Crystal; Symmetry; Case; Theory; Remark; Result
TaRhTe4; Pmn21; r2SCAN structure, axes a < b < c; PBEsol + Boltzmann transport with a constant relaxation time; "the same calculation in r2SCAN missed its lab check on Hall coefficients for a constant mean free path; without dispersion, so weakly bound layers or chains may lie too far apart; so anisotropic that a polycrystal's value can lie far from the mean"; "initial slope dρ_H/dB of the ordinary Hall resistivity for B ∥ a at 295 K (negative if electron-like) 152 ×10⁻¹⁰ m³/C; ordinary R_H (B ∥ b, B → 0, 295 K) 121 ×10⁻¹⁰ m³/C; normal Hall coefficient at 295 K in a weak magnetic field parallel to c (negative for n-type conduction) -44.0 ×10⁻¹⁰ m³/C; directional mean of the ordinary Hall coefficient for ω_cτ ≪ 1 at 295 K (R_H < 0 for electrons) 76.2 ×10⁻¹⁰ m³/C"
HfPtAl; P-62c; r2SCAN structure; r2SCAN + spin-orbit coupling + Boltzmann transport with a constant relaxation time; "the same calculation in r2SCAN missed its lab check on Hall coefficients for a constant mean free path; so anisotropic that a polycrystal's value can lie far from the mean"; "initial slope dρ_H/dB of the ordinary Hall resistivity for B ∥ a at 295 K (negative if electron-like) -3.58 ×10⁻¹⁰ m³/C; normal Hall coefficient at 295 K in a weak magnetic field parallel to c (negative for n-type conduction) 30.0 ×10⁻¹⁰ m³/C; directional mean of the ordinary Hall coefficient for ω_cτ ≪ 1 at 295 K (R_H < 0 for electrons) 7.61 ×10⁻¹⁰ m³/C"
B2 CaCd; Pm-3m; -; r2SCAN + Boltzmann transport with electron-phonon scattering; this method missed its lab check on Hall coefficients for a constant mean free path; "normal Hall coefficient at 295 K (low field, negative for n-type conduction) 0.295 ×10⁻¹⁰ m³/C; Hall mobility limited by electron-phonon scattering at T = 295 K 2.8 cm² V⁻¹ s⁻¹"
YNi3Ga2; P6/mmm; r2SCAN structure; PBEsol + Boltzmann transport with a constant relaxation time; "the same calculation in r2SCAN missed its lab check on Hall coefficients for a constant mean free path; the mean Hall coefficient's sign depends on the scattering that is assumed; so anisotropic that a polycrystal's value can lie far from the mean"; "initial slope dρ_H/dB of the ordinary Hall resistivity for B ∥ a at 295 K (negative if electron-like) -0.109 ×10⁻¹⁰ m³/C; normal Hall coefficient at 295 K in a weak magnetic field parallel to c (negative for n-type conduction) 2.12 ×10⁻¹⁰ m³/C; directional mean of the ordinary Hall coefficient for ω_cτ ≪ 1 at 295 K (R_H < 0 for electrons) 0.635 ×10⁻¹⁰ m³/C"
beta-brass (CuZn); Pm-3m; r2SCAN structure; LAK + Boltzmann transport with a constant mean free path; the same calculation in r2SCAN missed its lab check; normal Hall coefficient at 295 K (low field, negative for n-type conduction) 0.473 ×10⁻¹⁰ m³/C
SrPtSn; Pnma; r2SCAN structure, axes b < a < c; PBEsol + Boltzmann transport with a constant mean free path; "the same calculation in r2SCAN missed its lab check; the mean Hall coefficient's sign depends on the scattering that is assumed"; "initial slope dρ_H/dB of the ordinary Hall resistivity for B ∥ a at 295 K (negative if electron-like) 2.05 ×10⁻¹⁰ m³/C; ordinary R_H (B ∥ b, B → 0, 295 K) -2.40 ×10⁻¹⁰ m³/C; normal Hall coefficient at 295 K in a weak magnetic field parallel to c (negative for n-type conduction) -0.169 ×10⁻¹⁰ m³/C; directional mean of the ordinary Hall coefficient for ω_cτ ≪ 1 at 295 K (R_H < 0 for electrons) -0.174 ×10⁻¹⁰ m³/C"
SrPtGe3; I4mm; r2SCAN structure; PBEsol + Boltzmann transport with a constant relaxation time; the same calculation in r2SCAN missed its lab check on Hall coefficients for a constant mean free path; "initial slope dρ_H/dB of the ordinary Hall resistivity for B ∥ a at 295 K (negative if electron-like) 1.81 ×10⁻¹⁰ m³/C; normal Hall coefficient at 295 K in a weak magnetic field parallel to c (negative for n-type conduction) 5.32 ×10⁻¹⁰ m³/C; directional mean of the ordinary Hall coefficient for ω_cτ ≪ 1 at 295 K (R_H < 0 for electrons) 2.98 ×10⁻¹⁰ m³/C"
kotulskite (PdTe); P63/mmc; r2SCAN structure; PBEsol + Boltzmann transport with a constant mean free path; "the same calculation in r2SCAN missed its lab check; the mean Hall coefficient's sign depends on the scattering that is assumed"; "initial slope dρ_H/dB of the ordinary Hall resistivity for B ∥ a at 295 K (negative if electron-like) 0.052 ×10⁻¹⁰ m³/C; normal Hall coefficient at 295 K in a weak magnetic field parallel to c (negative for n-type conduction) -2.72 ×10⁻¹⁰ m³/C; directional mean of the ordinary Hall coefficient for ω_cτ ≪ 1 at 295 K (R_H < 0 for electrons) -0.872 ×10⁻¹⁰ m³/C"
CaMgPd; Pnma; r2SCAN structure, axes b < a < c; r2SCAN + Boltzmann transport with a constant relaxation time; this method missed its lab check on Hall coefficients for a constant mean free path; "initial slope dρ_H/dB of the ordinary Hall resistivity for B ∥ a at 295 K (negative if electron-like) -1.94 ×10⁻¹⁰ m³/C; ordinary R_H (B ∥ b, B → 0, 295 K) 0.381 ×10⁻¹⁰ m³/C; normal Hall coefficient at 295 K in a weak magnetic field parallel to c (negative for n-type conduction) -0.860 ×10⁻¹⁰ m³/C; directional mean of the ordinary Hall coefficient for ω_cτ ≪ 1 at 295 K (R_H < 0 for electrons) -0.806 ×10⁻¹⁰ m³/C"
Ti3Pd5; P4/mmm; r2SCAN structure; PBEsol + Boltzmann transport with a constant relaxation time; "the same calculation in r2SCAN missed its lab check on Hall coefficients for a constant mean free path; the lattice has imaginary phonons at 295 K in one or more functionals; the mean Hall coefficient's sign depends on the scattering that is assumed; so anisotropic that a polycrystal's value can lie far from the mean"; "initial slope dρ_H/dB of the ordinary Hall resistivity for B ∥ a at 295 K (negative if electron-like) -3.04 ×10⁻¹⁰ m³/C; normal Hall coefficient at 295 K in a weak magnetic field parallel to c (negative for n-type conduction) 0.837 ×10⁻¹⁰ m³/C; directional mean of the ordinary Hall coefficient for ω_cτ ≪ 1 at 295 K (R_H < 0 for electrons) -1.75 ×10⁻¹⁰ m³/C"
B19 AuCd; -; r2SCAN structure, axes b < a < c; PBEsol + Boltzmann transport with a constant mean free path; "the same calculation in r2SCAN missed its lab check; the mean Hall coefficient's sign depends on the scattering that is assumed"; "initial slope dρ_H/dB of the ordinary Hall resistivity for B ∥ a at 295 K (negative if electron-like) 0.616 ×10⁻¹⁰ m³/C; ordinary R_H (B ∥ b, B → 0, 295 K) -0.189 ×10⁻¹⁰ m³/C; normal Hall coefficient at 295 K in a weak magnetic field parallel to c (negative for n-type conduction) 0.437 ×10⁻¹⁰ m³/C; directional mean of the ordinary Hall coefficient for ω_cτ ≪ 1 at 295 K (R_H < 0 for electrons) 0.288 ×10⁻¹⁰ m³/C"
ZrW2; Fd-3m; -; r2SCAN + Boltzmann transport with electron-phonon scattering; this method missed its lab check on Hall coefficients for a constant mean free path; "normal Hall coefficient at 295 K (low field, negative for n-type conduction) 1.59 ×10⁻¹⁰ m³/C; Hall mobility limited by electron-phonon scattering at T = 295 K 14 cm² V⁻¹ s⁻¹"
LiAu3Sn4; P63mc; r2SCAN structure; r2SCAN + Boltzmann transport with a constant mean free path; "this method missed its lab check; so anisotropic that a polycrystal's value can lie far from the mean"; "initial slope dρ_H/dB of the ordinary Hall resistivity for B ∥ a at 295 K (negative if electron-like) 0.628 ×10⁻¹⁰ m³/C; normal Hall coefficient at 295 K in a weak magnetic field parallel to c (negative for n-type conduction) 5.51 ×10⁻¹⁰ m³/C; directional mean of the ordinary Hall coefficient for ω_cτ ≪ 1 at 295 K (R_H < 0 for electrons) 2.25 ×10⁻¹⁰ m³/C"
NbBe12; I4/mmm; r2SCAN structure; r2SCAN + Boltzmann transport with a constant mean free path; this method missed its lab check; "initial slope dρ_H/dB of the ordinary Hall resistivity for B ∥ a at 295 K (negative if electron-like) 3.02 ×10⁻¹⁰ m³/C; normal Hall coefficient at 295 K in a weak magnetic field parallel to c (negative for n-type conduction) 6.81 ×10⁻¹⁰ m³/C; directional mean of the ordinary Hall coefficient for ω_cτ ≪ 1 at 295 K (R_H < 0 for electrons) 4.29 ×10⁻¹⁰ m³/C"
La2CuGe6; Amm2; r2SCAN structure, axes b < a < c; HSE06 + Boltzmann transport with a constant mean free path; "the same calculation in r2SCAN missed its lab check; so anisotropic that a polycrystal's value can lie far from the mean"; "initial slope dρ_H/dB of the ordinary Hall resistivity for B ∥ a at 295 K (negative if electron-like) 8.81 ×10⁻¹⁰ m³/C; ordinary R_H (B ∥ b, B → 0, 295 K) 14.5 ×10⁻¹⁰ m³/C; normal Hall coefficient at 295 K in a weak magnetic field parallel to c (negative for n-type conduction) 8.59 ×10⁻¹⁰ m³/C; directional mean of the ordinary Hall coefficient for ω_cτ ≪ 1 at 295 K (R_H < 0 for electrons) 10.6 ×10⁻¹⁰ m³/C"
L12 TiPt3; Pm-3m; -; PBEsol + Boltzmann transport with electron-phonon scattering; the same calculation in r2SCAN missed its lab check on Hall coefficients for a constant mean free path; "normal Hall coefficient at 295 K (low field, negative for n-type conduction) 29.0 ×10⁻¹⁰ m³/C; Hall mobility limited by electron-phonon scattering at T = 295 K 210 cm² V⁻¹ s⁻¹"
ZrCuGeAs; P4/nmm; r2SCAN structure; r2SCAN + spin-orbit coupling + Boltzmann transport with a constant mean free path; "the same calculation in r2SCAN missed its lab check; a component's sign depends on the scattering that is assumed; so anisotropic that a polycrystal's value can lie far from the mean"; "initial slope dρ_H/dB of the ordinary Hall resistivity for B ∥ a at 295 K (negative if electron-like) -18.0 ×10⁻¹⁰ m³/C; normal Hall coefficient at 295 K in a weak magnetic field parallel to c (negative for n-type conduction) -0.660 ×10⁻¹⁰ m³/C; directional mean of the ordinary Hall coefficient for ω_cτ ≪ 1 at 295 K (R_H < 0 for electrons) -12.2 ×10⁻¹⁰ m³/C"
NbRh; P4/mmm; r2SCAN structure; r2SCAN + spin-orbit coupling + Boltzmann transport with a constant mean free path; "the same calculation in r2SCAN missed its lab check; the lattice has imaginary phonons at 295 K in one or more functionals"; "initial slope dρ_H/dB of the ordinary Hall resistivity for B ∥ a at 295 K (negative if electron-like) 0.846 ×10⁻¹⁰ m³/C; normal Hall coefficient at 295 K in a weak magnetic field parallel to c (negative for n-type conduction) 0.489 ×10⁻¹⁰ m³/C; directional mean of the ordinary Hall coefficient for ω_cτ ≪ 1 at 295 K (R_H < 0 for electrons) 0.727 ×10⁻¹⁰ m³/C"
L12 NbZn3; -; r2SCAN structure; PBEsol + Boltzmann transport with a constant relaxation time; "the same calculation in r2SCAN missed its lab check on Hall coefficients for a constant mean free path; the mean Hall coefficient's sign depends on the scattering that is assumed"; normal Hall coefficient at 295 K (low field, negative for n-type conduction) -2.32 ×10⁻¹⁰ m³/C
Heusler LuPd2Sn; -; r2SCAN structure; r2SCAN + Boltzmann transport with a constant relaxation time; this method missed its lab check on Hall coefficients for a constant mean free path; normal Hall coefficient at 295 K (low field, negative for n-type conduction) 3.39 ×10⁻¹⁰ m³/C
PtSn4; Ccce; r2SCAN structure, axes c < a < b; r2SCAN + Boltzmann transport with a constant mean free path; "this method missed its lab check; a component's sign depends on the scattering that is assumed; the bands' parts of the mean Hall coefficient nearly cancel, so unequal scattering could change even its sign"; "initial slope dρ_H/dB of the ordinary Hall resistivity for B ∥ a at 295 K (negative if electron-like) -4.46 ×10⁻¹⁰ m³/C; ordinary R_H (B ∥ b, B → 0, 295 K) 7.78 ×10⁻¹⁰ m³/C; normal Hall coefficient at 295 K in a weak magnetic field parallel to c (negative for n-type conduction) 4.17 ×10⁻¹⁰ m³/C; directional mean of the ordinary Hall coefficient for ω_cτ ≪ 1 at 295 K (R_H < 0 for electrons) 2.50 ×10⁻¹⁰ m³/C"
Zr5Sb3S; P63/mcm; r2SCAN structure; r2SCAN + spin-orbit coupling + Boltzmann transport with a constant mean free path; "the same calculation in r2SCAN missed its lab check; a component's sign depends on the scattering that is assumed; so anisotropic that a polycrystal's value can lie far from the mean"; "initial slope dρ_H/dB of the ordinary Hall resistivity for B ∥ a at 295 K (negative if electron-like) 4.02 ×10⁻¹⁰ m³/C; normal Hall coefficient at 295 K in a weak magnetic field parallel to c (negative for n-type conduction) 14.9 ×10⁻¹⁰ m³/C; directional mean of the ordinary Hall coefficient for ω_cτ ≪ 1 at 295 K (R_H < 0 for electrons) 7.66 ×10⁻¹⁰ m³/C"
Y3ReB7; Cmcm; r2SCAN structure, axes a < c < b; r2SCAN + Boltzmann transport with a constant mean free path; "this method missed its lab check; the mean Hall coefficient's sign depends on the scattering that is assumed; the bands' parts of the mean Hall coefficient nearly cancel, so unequal scattering could change even its sign"; "initial slope dρ_H/dB of the ordinary Hall resistivity for B ∥ a at 295 K (negative if electron-like) -5.48 ×10⁻¹⁰ m³/C; ordinary R_H (B ∥ b, B → 0, 295 K) 5.35 ×10⁻¹⁰ m³/C; normal Hall coefficient at 295 K in a weak magnetic field parallel to c (negative for n-type conduction) 6.79 ×10⁻¹⁰ m³/C; directional mean of the ordinary Hall coefficient for ω_cτ ≪ 1 at 295 K (R_H < 0 for electrons) 2.22 ×10⁻¹⁰ m³/C"
Td-tantalum iridium telluride; -; r2SCAN structure, axes a < b < c; r2SCAN + spin-orbit coupling + Boltzmann transport with a constant mean free path; "the same calculation in r2SCAN missed its lab check; without dispersion, so weakly bound layers or chains may lie too far apart; its Fermi surface is small, so slight doping could change this greatly; a component's sign depends on the scattering that is assumed; so anisotropic that a polycrystal's value can lie far from the mean; numerically unsure, as it hardly conducts in one direction"; "initial slope dρ_H/dB of the ordinary Hall resistivity for B ∥ a at 295 K (negative if electron-like) 804 ×10⁻¹⁰ m³/C; ordinary R_H (B ∥ b, B → 0, 295 K) 55.2 ×10⁻¹⁰ m³/C; normal Hall coefficient at 295 K in a weak magnetic field parallel to c (negative for n-type conduction) -82.1 ×10⁻¹⁰ m³/C; directional mean of the ordinary Hall coefficient for ω_cτ ≪ 1 at 295 K (R_H < 0 for electrons) 259 ×10⁻¹⁰ m³/C"
beta1-divanadium hydride; -; r2SCAN structure, axes b < a < c; HSE06 + Boltzmann transport with a constant mean free path; "the same calculation in r2SCAN missed its lab check; the lattice has imaginary phonons at 295 K in one or more functionals"; directional mean of the ordinary Hall coefficient for ω_cτ ≪ 1 at 295 K (R_H < 0 for electrons) 1.46 ×10⁻¹⁰ m³/C
rock-salt lanthanum monoselenide; -; r2SCAN structure; HSE06 + Boltzmann transport with a constant mean free path; "the same calculation in r2SCAN missed its lab check; without dispersion, so weakly bound layers or chains may lie too far apart"; normal Hall coefficient at 295 K (low field, negative for n-type conduction) -2.85 ×10⁻¹⁰ m³/C
Pd2In; Pnma; r2SCAN structure, axes b < a < c; r2SCAN + Boltzmann transport with a constant relaxation time; "this method missed its lab check on Hall coefficients for a constant mean free path; the mean Hall coefficient's sign depends on the scattering that is assumed; so anisotropic that a polycrystal's value can lie far from the mean"; "initial slope dρ_H/dB of the ordinary Hall resistivity for B ∥ a at 295 K (negative if electron-like) 0.698 ×10⁻¹⁰ m³/C; ordinary R_H (B ∥ b, B → 0, 295 K) -1.66 ×10⁻¹⁰ m³/C; normal Hall coefficient at 295 K in a weak magnetic field parallel to c (negative for n-type conduction) 1.38 ×10⁻¹⁰ m³/C; directional mean of the ordinary Hall coefficient for ω_cτ ≪ 1 at 295 K (R_H < 0 for electrons) 0.139 ×10⁻¹⁰ m³/C"
L12 TaRh3; Pm-3m; -; PBEsol + Boltzmann transport with electron-phonon scattering; the same calculation in r2SCAN missed its lab check on Hall coefficients for a constant mean free path; "normal Hall coefficient at 295 K (low field, negative for n-type conduction) 3.65 ×10⁻¹⁰ m³/C; Hall mobility limited by electron-phonon scattering at T = 295 K 46 cm² V⁻¹ s⁻¹"
La3MgBi5; P63/mcm; r2SCAN structure; r2SCAN + Boltzmann transport with a constant relaxation time; "this method missed its lab check on Hall coefficients for a constant mean free path; without dispersion, so weakly bound layers or chains may lie too far apart; a component's sign depends on the scattering that is assumed"; "initial slope dρ_H/dB of the ordinary Hall resistivity for B ∥ a at 295 K (negative if electron-like) 2.91 ×10⁻¹⁰ m³/C; normal Hall coefficient at 295 K in a weak magnetic field parallel to c (negative for n-type conduction) 30.6 ×10⁻¹⁰ m³/C; directional mean of the ordinary Hall coefficient for ω_cτ ≪ 1 at 295 K (R_H < 0 for electrons) 12.1 ×10⁻¹⁰ m³/C"
La3Ni3Zn; Cmcm; r2SCAN structure, axes a < b < c; LAK + Boltzmann transport with a constant mean free path; "the same calculation in r2SCAN missed its lab check; a component's sign depends on the scattering that is assumed"; "initial slope dρ_H/dB of the ordinary Hall resistivity for B ∥ a at 295 K (negative if electron-like) -7.83 ×10⁻¹⁰ m³/C; ordinary R_H (B ∥ b, B → 0, 295 K) -0.067 ×10⁻¹⁰ m³/C; normal Hall coefficient at 295 K in a weak magnetic field parallel to c (negative for n-type conduction) -2.25 ×10⁻¹⁰ m³/C; directional mean of the ordinary Hall coefficient for ω_cτ ≪ 1 at 295 K (R_H < 0 for electrons) -3.38 ×10⁻¹⁰ m³/C"
Au3Cd; Pm-3m; r2SCAN structure; r2SCAN + Boltzmann transport with a constant relaxation time; this method missed its lab check on Hall coefficients for a constant mean free path; normal Hall coefficient at 295 K (low field, negative for n-type conduction) -0.363 ×10⁻¹⁰ m³/C
LuAuGe; P63mc; r2SCAN structure; LAK + Boltzmann transport with a constant relaxation time; "the same calculation in r2SCAN missed its lab check on Hall coefficients for a constant mean free path; the mean Hall coefficient's sign depends on the scattering that is assumed"; "initial slope dρ_H/dB of the ordinary Hall resistivity for B ∥ a at 295 K (negative if electron-like) 154 ×10⁻¹⁰ m³/C; normal Hall coefficient at 295 K in a weak magnetic field parallel to c (negative for n-type conduction) 170 ×10⁻¹⁰ m³/C; directional mean of the ordinary Hall coefficient for ω_cτ ≪ 1 at 295 K (R_H < 0 for electrons) 159 ×10⁻¹⁰ m³/C"